Calculations on C (interstitial) at the commensurate heterointerface of NiAl(110) with the N-terminated (000-1) surface of wurtzite AlN (A = 0.93 nm² per solute, coincidence lattice of 8:11 surface meshes, azimuthal rotation 12.4°, AlN strained by 3.7% and -2.7%) with r²SCAN (remark: not checked against measurements; an idealized interface, with no sites tried inside the AlN; the conductor would break within itself first) yield a free-surface segregation energy from an interstitial site in bulk NiAl (negative if bound) (solute on the NiAl fracture surface) of -1.90 eV.